First-principles data

Crystal; Case; Functional; Remark; ¹¹⁵In nuclear quadrupole coupling constant (C_Q) [MHz]
InGaZnO4 with an amorphous structure; "In atom (bonded to 5 O; to 6 O without the defect; 2.33 Å from the defect) at an O vacancy (charge +2; the missing O was bonded to 1 In, 2 Ga and 1 Zn; nearest metals In at 2.3 Å, Zn at 2.3 Å, Ga at 2.4 Å, Ga at 2.7 Å and Ga at 2.9 Å)"; LAK on r²SCAN geometries; "such values missed their lab check, which had only other elements; a learned potential made the glass; includes a lasting rearrangement of the glass"; 232